Relaxed structures from a DFT study of Al(N(CH3)2)3Cl adsorbed on Al-terminated Ni2Al3(10-11)

They can include metastable forms and reference structures, such as a clean host or a free molecule. Learned potentials proposed many of the starting structures, and made any amorphous part.

A slab (Al97C6ClH18N3Ni48), relaxed in rev-vdW-DF2 with the first 80 atoms held:
173
Lattice="14.4624 0 0 -5.5086 13.3723 0 0 0 27.5" pbc="T T F"
Al 3.022 0.398 6
Al 11.372 2.069 6
Al 5.26 3.741 6
Al -0.852 5.412 6
Al 7.498 7.084 6
Al 1.386 8.755 6
Al 9.737 10.427 6
Al 3.625 12.099 6
Al 5.679 1.039 6.108
Al 8.526 1.554 6.054
Al -0.432 2.711 6.108
Al 2.414 3.226 6.054
Al 7.918 4.382 6.108
Al 10.764 4.897 6.054
Al 1.806 6.054 6.108
Al 4.652 6.569 6.054
Al 10.156 7.725 6.108
Al -1.46 8.24 6.054
Al 4.044 9.397 6.108
Al 6.891 9.912 6.054
Al -2.068 11.068 6.108
Al 0.779 11.583 6.054
Al 6.283 12.74 6.108
Al -5.333 13.255 6.054
Ni 1.365 1.507 7.418
Ni 9.716 3.178 7.418
Ni 3.604 4.85 7.418
Ni -2.508 6.521 7.418
Ni 5.842 8.193 7.418
Ni -0.27 9.864 7.418
Ni 8.081 11.536 7.418
Ni 1.969 13.207 7.418
Ni 10.133 0.478 7.528
Ni 4.022 2.149 7.528
Ni 12.372 3.821 7.528
Ni 6.26 5.492 7.528
Ni 0.148 7.164 7.528
Ni 8.498 8.835 7.528
Ni 2.386 10.507 7.528
Ni -3.725 12.178 7.528
Al 5.819 0.945 8.839
Al -0.292 2.617 8.839
Al 8.058 4.288 8.839
Al 1.946 5.96 8.839
Al 10.296 7.631 8.839
Al 4.184 9.303 8.839
Al -1.928 10.974 8.839
Al 6.423 12.646 8.839
Al 2.973 0.43 8.892
Al 8.477 1.587 8.946
Al 11.324 2.102 8.892
Al 2.365 3.258 8.946
Al 5.212 3.773 8.892
Al 10.716 4.929 8.946
Al -0.9 5.445 8.892
Al 4.604 6.601 8.946
Al 7.45 7.116 8.892
Al -1.508 8.273 8.946
Al 1.338 8.788 8.892
Al 6.843 9.944 8.946
Al 9.689 10.459 8.892
Al 0.73 11.616 8.946
Al 3.577 12.131 8.892
Al -5.381 13.287 8.946
Ni 10.275 0.383 10.257
Ni 4.163 2.054 10.257
Ni 12.514 3.726 10.257
Ni 6.402 5.397 10.257
Ni 0.29 7.069 10.257
Ni 8.64 8.74 10.257
Ni 2.529 10.412 10.257
Ni -3.583 12.083 10.257
Ni 12.932 1.025 10.366
Ni 6.82 2.696 10.366
Ni 0.708 4.368 10.366
Ni 9.058 6.04 10.366
Ni 2.946 7.711 10.366
Ni -3.166 9.383 10.366
Ni 5.185 11.054 10.366
Ni -0.927 12.726 10.366
Al 8.597 1.49 11.648
Al 2.505 3.18 11.646
Al 10.851 4.855 11.648
Al 4.743 6.508 11.628
Al 6.968 9.845 11.646
Al -5.268 13.211 11.636
Al 2.914 0.471 11.713
Al -0.335 2.64 11.707
Al 8.041 4.3 11.71
Al 1.919 5.983 11.707
Al -1.369 8.2 11.736
Al 1.274 8.83 11.711
Al 4.152 9.32 11.707
Al 9.627 10.499 11.711
Al 0.851 11.514 11.737
Al 6.385 12.676 11.707
Al 5.777 0.946 11.75
Al 11.283 2.128 11.783
Al 5.182 3.789 11.781
Al -0.945 5.482 11.765
Al 7.424 7.137 11.781
Al 10.279 7.671 11.751
Al -1.964 10.999 11.781
Al 3.525 12.159 11.765
Ni 0.871 4.264 13.148
Ni 5.342 10.943 13.147
Ni 13.113 0.903 13.233
Ni 1.256 1.595 13.233
Ni 7.001 2.577 13.192
Ni 9.238 5.917 13.192
Ni 3.154 7.573 13.155
Ni 7.956 11.603 13.233
Ni 9.628 3.237 13.294
Ni 3.531 4.902 13.264
Ni -2.546 6.624 13.339
Ni 5.768 8.241 13.263
Ni -2.969 9.281 13.33
Ni -0.76 12.582 13.33
Ni 1.858 13.204 13.339
Ni -0.391 9.946 13.404
Al 3.051 0.52 14.35
Al 1.423 8.737 14.316
Al 9.633 10.35 14.347
Al 8.801 1.337 14.413
Al 11.069 4.725 14.414
Al -0.782 5.464 14.449
Al 4.959 6.364 14.41
Al 3.601 12.012 14.449
Al -4.993 13.026 14.375
Al 5.662 1.085 14.504
Al 11.387 2.059 14.497
Al -0.513 2.796 14.465
Al 2.584 3.122 14.464
Al 5.238 3.681 14.497
Al 7.808 4.456 14.455
Al 1.774 6.096 14.458
Al 7.548 7.129 14.497
Al 10.111 7.721 14.506
Al 3.999 9.408 14.461
Al 7.049 9.795 14.465
Al 6.171 12.781 14.464
Al -2.261 11.196 14.645
Al -1.232 8.152 14.768
Al 0.942 11.411 14.769
N -2.367 11.256 16.737
N -1.099 8.343 16.842
H -3.861 9.716 16.812
N 0.811 11.227 16.841
H -1.555 13.244 16.827
H 1.001 7.888 16.951
H -3.224 8.023 17.009
H 2.064 9.482 16.97
H 0.254 13.303 16.991
H -4.459 11.359 17.084
H -3.301 13.13 17.09
H -0.066 6.52 17.253
Al -0.836 10.244 17.29
C -3.621 10.671 17.288
H 2.895 11.008 17.255
C -2.336 12.637 17.296
H -2.216 6.621 17.387
C 0.059 7.601 17.432
C 1.953 10.466 17.44
H 1.94 12.943 17.382
C -2.29 7.716 17.495
C 0.906 12.573 17.487
H -3.543 10.53 18.381
H -2.179 12.617 18.388
H 0.119 7.784 18.518
H 1.807 10.349 18.527
H -2.338 7.965 18.568
H 0.653 12.524 18.559
Cl -0.866 10.263 19.465

A slab (Al97C6ClH18N3Ni48), relaxed in rev-vdW-DF2 with the first 80 atoms held:
173
Lattice="14.4624 0 0 -5.5086 13.3723 0 0 0 27.5" pbc="T T F"
Al 3.022 0.398 6
Al 11.372 2.069 6
Al 5.26 3.741 6
Al -0.852 5.412 6
Al 7.498 7.084 6
Al 1.386 8.755 6
Al 9.737 10.427 6
Al 3.625 12.099 6
Al 5.679 1.039 6.108
Al 8.526 1.554 6.054
Al -0.432 2.711 6.108
Al 2.414 3.226 6.054
Al 7.918 4.382 6.108
Al 10.764 4.897 6.054
Al 1.806 6.054 6.108
Al 4.652 6.569 6.054
Al 10.156 7.725 6.108
Al -1.46 8.24 6.054
Al 4.044 9.397 6.108
Al 6.891 9.912 6.054
Al -2.068 11.068 6.108
Al 0.779 11.583 6.054
Al 6.283 12.74 6.108
Al -5.333 13.255 6.054
Ni 1.365 1.507 7.418
Ni 9.716 3.178 7.418
Ni 3.604 4.85 7.418
Ni -2.508 6.521 7.418
Ni 5.842 8.193 7.418
Ni -0.27 9.864 7.418
Ni 8.081 11.536 7.418
Ni 1.969 13.207 7.418
Ni 10.133 0.478 7.528
Ni 4.022 2.149 7.528
Ni 12.372 3.821 7.528
Ni 6.26 5.492 7.528
Ni 0.148 7.164 7.528
Ni 8.498 8.835 7.528
Ni 2.386 10.507 7.528
Ni -3.725 12.178 7.528
Al 5.819 0.945 8.839
Al -0.292 2.617 8.839
Al 8.058 4.288 8.839
Al 1.946 5.96 8.839
Al 10.296 7.631 8.839
Al 4.184 9.303 8.839
Al -1.928 10.974 8.839
Al 6.423 12.646 8.839
Al 2.973 0.43 8.892
Al 8.477 1.587 8.946
Al 11.324 2.102 8.892
Al 2.365 3.258 8.946
Al 5.212 3.773 8.892
Al 10.716 4.929 8.946
Al -0.9 5.445 8.892
Al 4.604 6.601 8.946
Al 7.45 7.116 8.892
Al -1.508 8.273 8.946
Al 1.338 8.788 8.892
Al 6.843 9.944 8.946
Al 9.689 10.459 8.892
Al 0.73 11.616 8.946
Al 3.577 12.131 8.892
Al -5.381 13.287 8.946
Ni 10.275 0.383 10.257
Ni 4.163 2.054 10.257
Ni 12.514 3.726 10.257
Ni 6.402 5.397 10.257
Ni 0.29 7.069 10.257
Ni 8.64 8.74 10.257
Ni 2.529 10.412 10.257
Ni -3.583 12.083 10.257
Ni 12.932 1.025 10.366
Ni 6.82 2.696 10.366
Ni 0.708 4.368 10.366
Ni 9.058 6.04 10.366
Ni 2.946 7.711 10.366
Ni -3.166 9.383 10.366
Ni 5.185 11.054 10.366
Ni -0.927 12.726 10.366
Al 8.612 1.502 11.642
Al 2.5 3.18 11.639
Al 10.832 4.843 11.633
Al 6.987 9.856 11.638
Al 0.847 11.521 11.626
Al -5.247 13.199 11.645
Al 5.79 0.971 11.712
Al -0.311 2.636 11.706
Al 8.028 4.306 11.714
Al -0.978 5.478 11.691
Al 4.71 6.511 11.66
Al 10.28 7.652 11.715
Al -1.345 8.191 11.715
Al 4.182 9.29 11.682
Al -1.945 10.974 11.737
Al 6.399 12.671 11.71
Al 2.935 0.454 11.775
Al 11.294 2.129 11.787
Al 5.175 3.802 11.78
Al 1.886 6.005 11.782
Al 7.41 7.137 11.774
Al 1.322 8.821 11.84
Al 9.664 10.481 11.778
Al 3.54 12.151 11.777
Ni 13.102 0.907 13.194
Ni 6.995 2.584 13.194
Ni 0.914 4.247 13.208
Ni 9.231 5.918 13.189
Ni -2.976 9.253 13.246
Ni 5.379 10.952 13.154
Ni -0.755 12.616 13.173
Ni 1.891 13.285 13.245
Ni 1.276 1.554 13.266
Ni 9.634 3.235 13.279
Ni 3.515 4.906 13.294
Ni -2.587 6.61 13.267
Ni 3.088 7.569 13.347
Ni 5.77 8.249 13.256
Ni 8.003 11.595 13.269
Ni -0.359 9.853 13.397
Al -0.803 5.46 14.292
Al 1.056 11.424 14.342
Al 8.776 1.387 14.436
Al -0.528 2.783 14.43
Al 2.695 3.018 14.406
Al 11.071 4.719 14.382
Al 4.955 6.379 14.417
Al 3.991 9.491 14.362
Al 7.146 9.747 14.428
Al -5.075 13.083 14.433
Al 3.037 0.374 14.492
Al 5.62 1.072 14.478
Al 11.384 2.052 14.509
Al 5.277 3.714 14.492
Al 7.844 4.437 14.468
Al 7.53 7.091 14.494
Al 10.084 7.758 14.47
Al 9.754 10.418 14.481
Al -2.114 11.119 14.485
Al 3.646 12.098 14.489
Al 6.223 12.775 14.483
Al 1.776 5.995 14.72
Al 1.409 8.768 14.668
Al -1.298 8.053 14.752
H -0.147 4.622 16.804
H -1.808 5.726 16.809
N 1.631 5.833 16.774
N -1.352 7.827 16.809
H 3.573 8.168 16.778
N 1.608 9.007 16.77
H 0.097 10.516 16.816
H 1.371 3.719 16.95
H 3.704 6.363 17
H 11.254 6.791 17.031
H -1.619 9.944 17.082
H 3.495 9.903 17.14
H 1.752 11.094 17.112
C 0.858 4.653 17.248
Al 0.562 7.459 17.21
H 3.322 4.67 17.324
C -2.141 6.658 17.288
C 2.99 8.934 17.302
C 1.044 10.267 17.308
H -3.053 8.958 17.39
C 2.954 5.702 17.451
C -1.957 8.995 17.515
H 0.767 4.669 18.347
H -2.05 6.554 18.383
H 2.993 8.717 18.386
H 0.882 10.202 18.399
H 2.874 5.924 18.528
H -1.719 8.979 18.592
Cl 0.53 7.362 19.391

A slab (Al97C6ClH18N3Ni48), relaxed in rev-vdW-DF2 with the first 80 atoms held:
173
Lattice="14.4624 0 0 -5.5086 13.3723 0 0 0 27.5" pbc="T T F"
Al 3.022 0.398 6
Al 11.372 2.069 6
Al 5.26 3.741 6
Al -0.852 5.412 6
Al 7.498 7.084 6
Al 1.386 8.755 6
Al 9.737 10.427 6
Al 3.625 12.099 6
Al 5.679 1.039 6.108
Al 8.526 1.554 6.054
Al -0.432 2.711 6.108
Al 2.414 3.226 6.054
Al 7.918 4.382 6.108
Al 10.764 4.897 6.054
Al 1.806 6.054 6.108
Al 4.652 6.569 6.054
Al 10.156 7.725 6.108
Al -1.46 8.24 6.054
Al 4.044 9.397 6.108
Al 6.891 9.912 6.054
Al -2.068 11.068 6.108
Al 0.779 11.583 6.054
Al 6.283 12.74 6.108
Al -5.333 13.255 6.054
Ni 1.365 1.507 7.418
Ni 9.716 3.178 7.418
Ni 3.604 4.85 7.418
Ni -2.508 6.521 7.418
Ni 5.842 8.193 7.418
Ni -0.27 9.864 7.418
Ni 8.081 11.536 7.418
Ni 1.969 13.207 7.418
Ni 10.133 0.478 7.528
Ni 4.022 2.149 7.528
Ni 12.372 3.821 7.528
Ni 6.26 5.492 7.528
Ni 0.148 7.164 7.528
Ni 8.498 8.835 7.528
Ni 2.386 10.507 7.528
Ni -3.725 12.178 7.528
Al 5.819 0.945 8.839
Al -0.292 2.617 8.839
Al 8.058 4.288 8.839
Al 1.946 5.96 8.839
Al 10.296 7.631 8.839
Al 4.184 9.303 8.839
Al -1.928 10.974 8.839
Al 6.423 12.646 8.839
Al 2.973 0.43 8.892
Al 8.477 1.587 8.946
Al 11.324 2.102 8.892
Al 2.365 3.258 8.946
Al 5.212 3.773 8.892
Al 10.716 4.929 8.946
Al -0.9 5.445 8.892
Al 4.604 6.601 8.946
Al 7.45 7.116 8.892
Al -1.508 8.273 8.946
Al 1.338 8.788 8.892
Al 6.843 9.944 8.946
Al 9.689 10.459 8.892
Al 0.73 11.616 8.946
Al 3.577 12.131 8.892
Al -5.381 13.287 8.946
Ni 10.275 0.383 10.257
Ni 4.163 2.054 10.257
Ni 12.514 3.726 10.257
Ni 6.402 5.397 10.257
Ni 0.29 7.069 10.257
Ni 8.64 8.74 10.257
Ni 2.529 10.412 10.257
Ni -3.583 12.083 10.257
Ni 12.932 1.025 10.366
Ni 6.82 2.696 10.366
Ni 0.708 4.368 10.366
Ni 9.058 6.04 10.366
Ni 2.946 7.711 10.366
Ni -3.166 9.383 10.366
Ni 5.185 11.054 10.366
Ni -0.927 12.726 10.366
Al 8.605 1.499 11.643
Al 10.856 4.855 11.641
Al 4.716 6.524 11.615
Al -1.401 8.156 11.639
Al 6.979 9.844 11.648
Al -5.257 13.196 11.629
Al 2.913 0.466 11.745
Al 5.765 0.987 11.743
Al -0.268 2.617 11.671
Al 2.506 3.185 11.739
Al 8.042 4.294 11.7
Al 1.268 8.833 11.704
Al 4.134 9.331 11.746
Al -1.951 10.984 11.694
Al 0.871 11.543 11.65
Al 6.395 12.663 11.715
Al 11.29 2.133 11.779
Al 5.167 3.818 11.763
Al 1.903 5.99 11.777
Al 7.422 7.126 11.782
Al 10.263 7.653 11.752
Al 9.66 10.477 11.783
Al 3.547 12.157 11.766
Al -0.922 5.436 11.864
Ni 13.106 0.875 13.176
Ni 6.98 2.563 13.194
Ni 9.238 5.908 13.198
Ni 3.168 7.587 13.231
Ni -2.965 9.259 13.224
Ni -0.366 9.963 13.241
Ni 5.365 10.939 13.168
Ni -0.771 12.629 13.154
Ni 1.288 1.607 13.288
Ni 9.595 3.223 13.275
Ni -2.555 6.557 13.329
Ni 5.791 8.233 13.258
Ni 8.01 11.586 13.279
Ni 1.904 13.245 13.251
Ni 0.863 4.335 13.357
Ni 3.466 4.87 13.355
Al -0.614 2.78 14.312
Al 5.089 6.248 14.291
Al 1.484 8.899 14.335
Al 3.126 0.554 14.413
Al 8.765 1.362 14.439
Al 5.125 3.53 14.426
Al 7.72 4.469 14.423
Al 11.04 4.673 14.383
Al -1.059 8.034 14.359
Al -2.199 11.199 14.433
Al -4.952 13.034 14.357
Al 11.345 2.007 14.485
Al 7.593 7.134 14.501
Al 10.177 7.712 14.529
Al 4.095 9.4 14.533
Al 7.109 9.767 14.454
Al 9.732 10.349 14.494
Al 0.94 11.486 14.483
Al 3.611 12.018 14.472
Al 6.216 12.759 14.484
Al 5.731 0.979 14.568
Al 1.845 6.213 14.658
Al 2.393 3.167 14.806
Al -0.844 5.405 14.791
H 0.179 2.038 16.608
H 4.057 5.345 16.611
N 2.17 6.344 16.724
H 4.149 7.115 16.792
N 1.976 3.199 16.85
N -0.776 5.198 16.907
H 13.088 3.134 17.019
H 0.772 7.956 16.956
H 1.609 1.107 17.079
C 3.599 6.207 17.107
H -0.924 7.336 17.07
H 2.475 8.421 17.074
C 1.084 2.065 17.234
H 11.787 4.296 17.258
C 1.746 7.636 17.338
H 3.607 1.948 17.4
H 4.013 3.668 17.397
Al 1.099 4.881 17.357
H -2.426 6.453 17.368
C -1.611 4.101 17.475
C -1.336 6.432 17.534
C 3.225 2.952 17.646
H 3.713 6.109 18.201
H 0.789 2.141 18.295
H 1.705 7.55 18.438
H -1.48 4.042 18.569
H -1.142 6.454 18.619
H 3.014 3.007 18.725
Cl 1.153 4.908 19.521

A slab (Al97C6ClH18N3Ni48), relaxed in rev-vdW-DF2 with the first 80 atoms held:
173
Lattice="14.4624 0 0 -5.5086 13.3723 0 0 0 27.5" pbc="T T F"
Al 3.022 0.398 6
Al 11.372 2.069 6
Al 5.26 3.741 6
Al -0.852 5.412 6
Al 7.498 7.084 6
Al 1.386 8.755 6
Al 9.737 10.427 6
Al 3.625 12.099 6
Al 5.679 1.039 6.108
Al 8.526 1.554 6.054
Al -0.432 2.711 6.108
Al 2.414 3.226 6.054
Al 7.918 4.382 6.108
Al 10.764 4.897 6.054
Al 1.806 6.054 6.108
Al 4.652 6.569 6.054
Al 10.156 7.725 6.108
Al -1.46 8.24 6.054
Al 4.044 9.397 6.108
Al 6.891 9.912 6.054
Al -2.068 11.068 6.108
Al 0.779 11.583 6.054
Al 6.283 12.74 6.108
Al -5.333 13.255 6.054
Ni 1.365 1.507 7.418
Ni 9.716 3.178 7.418
Ni 3.604 4.85 7.418
Ni -2.508 6.521 7.418
Ni 5.842 8.193 7.418
Ni -0.27 9.864 7.418
Ni 8.081 11.536 7.418
Ni 1.969 13.207 7.418
Ni 10.133 0.478 7.528
Ni 4.022 2.149 7.528
Ni 12.372 3.821 7.528
Ni 6.26 5.492 7.528
Ni 0.148 7.164 7.528
Ni 8.498 8.835 7.528
Ni 2.386 10.507 7.528
Ni -3.725 12.178 7.528
Al 5.819 0.945 8.839
Al -0.292 2.617 8.839
Al 8.058 4.288 8.839
Al 1.946 5.96 8.839
Al 10.296 7.631 8.839
Al 4.184 9.303 8.839
Al -1.928 10.974 8.839
Al 6.423 12.646 8.839
Al 2.973 0.43 8.892
Al 8.477 1.587 8.946
Al 11.324 2.102 8.892
Al 2.365 3.258 8.946
Al 5.212 3.773 8.892
Al 10.716 4.929 8.946
Al -0.9 5.445 8.892
Al 4.604 6.601 8.946
Al 7.45 7.116 8.892
Al -1.508 8.273 8.946
Al 1.338 8.788 8.892
Al 6.843 9.944 8.946
Al 9.689 10.459 8.892
Al 0.73 11.616 8.946
Al 3.577 12.131 8.892
Al -5.381 13.287 8.946
Ni 10.275 0.383 10.257
Ni 4.163 2.054 10.257
Ni 12.514 3.726 10.257
Ni 6.402 5.397 10.257
Ni 0.29 7.069 10.257
Ni 8.64 8.74 10.257
Ni 2.529 10.412 10.257
Ni -3.583 12.083 10.257
Ni 12.932 1.025 10.366
Ni 6.82 2.696 10.366
Ni 0.708 4.368 10.366
Ni 9.058 6.04 10.366
Ni 2.946 7.711 10.366
Ni -3.166 9.383 10.366
Ni 5.185 11.054 10.366
Ni -0.927 12.726 10.366
Al 8.611 1.5 11.639
Al 2.492 3.159 11.644
Al 10.847 4.838 11.639
Al -1.383 8.174 11.641
Al 6.982 9.865 11.644
Al 0.869 11.537 11.642
Al 5.807 0.96 11.694
Al -0.279 2.608 11.69
Al 8.022 4.312 11.721
Al 1.917 5.979 11.719
Al 4.74 6.51 11.651
Al 10.278 7.637 11.695
Al 4.156 9.322 11.719
Al -1.926 10.974 11.665
Al 6.436 12.636 11.689
Al -5.219 13.178 11.726
Al 11.287 2.126 11.77
Al 5.175 3.791 11.782
Al -0.938 5.459 11.78
Al 7.42 7.143 11.782
Al 1.302 8.812 11.763
Al 3.548 12.16 11.78
Al 2.947 0.452 11.851
Al 9.659 10.475 11.851
Ni 13.074 0.929 13.171
Ni 7.005 2.585 13.187
Ni 0.896 4.262 13.192
Ni 9.232 5.91 13.187
Ni 3.117 7.596 13.188
Ni -3.023 9.265 13.208
Ni -0.334 9.907 13.231
Ni 5.354 10.919 13.192
Ni -0.764 12.64 13.208
Ni 9.631 3.235 13.259
Ni 3.527 4.905 13.272
Ni -2.599 6.583 13.266
Ni 5.762 8.242 13.272
Ni 1.876 13.268 13.267
Ni 1.271 1.521 13.379
Ni 8.031 11.615 13.376
Al -2.101 11.093 14.33
Al 5.555 1.138 14.41
Al 8.797 1.359 14.42
Al -0.556 2.823 14.378
Al 2.74 3 14.375
Al 11.048 4.719 14.42
Al 10.02 7.801 14.411
Al -1.214 8.087 14.413
Al 7.224 9.696 14.375
Al 1.011 11.415 14.415
Al 6.13 12.811 14.375
Al 11.364 2.074 14.478
Al 5.311 3.771 14.504
Al 7.895 4.397 14.504
Al -0.817 5.451 14.494
Al 1.762 6.093 14.49
Al 4.873 6.421 14.455
Al 7.49 7.025 14.504
Al 1.403 8.745 14.476
Al 3.992 9.422 14.49
Al 3.602 12.051 14.494
Al -5.356 13.267 14.714
Al 2.954 0.276 14.753
Al 9.827 10.532 14.753
N 14.365 0.046 16.743
H -2.257 10.054 16.708
H -1.166 11.689 16.732
H 7.378 11.877 16.74
H 0.699 2.027 16.762
N 3.08 0.049 16.854
N 10.109 10.501 16.853
H -3.299 8.654 17.022
H -0.315 13.212 17.046
H 12.267 0.135 17.076
H 13.419 1.917 17.09
H 2.484 2.082 17.216
H 8.014 10.215 17.245
C -0.068 1.434 17.275
C -3.152 9.724 17.258
Al -4.049 12.395 17.28
C -1.234 12.643 17.276
C 7.6 12.816 17.262
H 4.208 1.759 17.418
H 9.015 8.773 17.425
C 3.202 1.343 17.588
C 8.987 9.861 17.601
H -2.965 9.824 18.341
H 7.661 12.627 18.348
H 0.126 1.445 18.362
H -1.26 12.439 18.36
H 3.048 1.2 18.67
H 9.071 10.056 18.682
Cl -4.049 12.396 19.459
